Crystal & Symmetry & Case & Functional & Ground-state Bader charge of F [e] \\
\hline
monoclinic hafnia & P2$_1$/c & complex formed by fluorine in an interstitial position and fluorine in an interstitial position, charge -2, atom: F with 3 Hf at 2.14 to 2.47 Å and 6 O at 2.25 to 2.60 Å, part of the defect & r²SCAN & -0.80 \\